First-principles data

At the r2SCAN level, LaYSeS [#160] shows an elastic constant (C11) of 132 GPa, an elastic constant (C12) of 41.8 GPa, an elastic constant (C13) of 68.1 GPa, an elastic constant (C33) of 116 GPa, an elastic constant (C44) of 64.8 GPa and an elastic constant (C14) of 29.0 GPa.

According to r2SCAN, Y3RhIr2 [P4/mmm] has a wavelength (dip in reflectance) of 480 nm and a reflectance (dip in reflectance) of 30 %.

According to r2SCAN, Ti$_6$Sn$_2$Si [#189] has a reflectance (450 nm) of 51 %, a reflectance (550 nm) of 45 %, a reflectance (633 nm) of 48 % and a reflectance (650 nm) of 52 %.

According to r2SCAN+rVV10, La6IrP2Se3 [C2/m] has a states at the Fermi level per eV per atom of its element (La 5d) of 0.68, a states at the Fermi level per eV per atom of its element (La 4f) of 0.071, a states at the Fermi level per eV per atom of its element (Ir 5d) of 0.18, a states at the Fermi level per eV per atom of its element (P 3p) of 0.070 and a states at the Fermi level per eV per atom of its element (Se 4p) of 0.049.

According to r2SCAN, Sc$_4$RuGa [#123] has a largest spin moment within a sphere of 0.44 μB.

At the r2SCAN level, Ag2Ga [Cmc21] shows a volume of 16.9 Å³/atom.

According to r2SCAN, La$_5$PdIn$_2$ [#55] has a mean Bader basin volume (La) of 28.0 Å³, a mean Bader basin volume (Pd) of 34.2 Å³ and a mean Bader basin volume (In) of 40.9 Å³.

According to r2SCAN, Zr$_2$Rh$_3$Au [#164] has a states at Fermi level with spin-orbit coupling of 0.30 per eV per atom.